{"compound": "AlGaNP(110)", "space_group": "Pmc21, No. 26", "system": "15.2 Å thin film", "method": "OFR2", "remark": "doubtful: it includes the strain energy of another functional's geometry", "γ_surf [J/m²]": 0.8}